diamond-cubic germanium, S-F pair (S_{Ge}–Fᵢ), exp. lattice, q = +1, C3v
functional: DFT (PBEsol)
remark: the cell may be too small
d(F–Ge) at the defect (64-atom host supercell, 1 k-point): 1.929 angstrom
⟨d(S–Ge)⟩ (defect S, 3 neighbors, 64-site cell, 1 k-point): 2.461 angstrom